Calculated properties

Formula & Symmetry & Method & Result \\
\hline
CaBi2S4 & Pnma & r²SCAN+rVV10 & n-type DOS effective mass 1.5 m_e; effective density of states at the conduction band edge at 300 K 4.4e+19 per cm³; ΔE to next CB 0.00 eV; effective mass of holes 0.90 m_e; valence band DOS mass 1.8 m_e; effective density of states for holes at T = 300 K 5.9e+19 per cm³ \\
intermetallic Ba₂Pd & #62 & r2SCAN meta-GGA & Im ε_inter at ħω = 0.5 eV 49; Im ε_inter at ħω = 0.75 eV 36; Im ε_inter at ħω = 1 eV 25; Im ε_inter at ħω = 1.25 eV 18; Im ε_inter at ħω = 1.5 eV 12; Im ε_inter at ħω = 2 eV 7.9 \\